Simulation summary

LAK on r2SCAN geometries gives an O atom (bonded to 2 Ga and 1 Zn; 3.53 Å from the defect) at an O vacancy (charge 0; the missing O was bonded to 2 In and 2 Zn; nearest metals In at 1.4 Å, Zn at 2.0 Å, Zn at 2.0 Å, Zn at 3.3 Å and Ga at 3.3 Å) in amorphous InGaZnO4 cooled from the melt at 270 K/ps (remark: such values missed their lab check; a learned potential made the glass; the structure isn't a minimum in HSE06; includes a lasting rearrangement of the glass) a C_Q(¹⁷O) of 5.09 MHz.